Calculated properties

formula, space group, system, method, result
rhombohedral SnAl2CaO6, R32, under an applied pressure of 5 GPa, r²SCAN, lattice constant a 5.165 Å; lattice constant c 12.63 Å; density 5.268 g/cm³; mean distance to the nearest neighbour 1.921 Å; shortest distance from Ca to its first shell of neighbours 2.217 Å; longest distance from Ca to its first shell of neighbours 2.217 Å
monoclinic Ta2ZrC3, C2/m, "C2/m ordered phase, 50% dissimilar pairs", PBEsol, lattice constant a 16.56 Å; lattice constant b 3.191 Å; lattice constant c 5.526 Å; density 11.80 g/cm³; mean distance to the nearest neighbour 2.233 Å; β of the conventional cell 109.4 °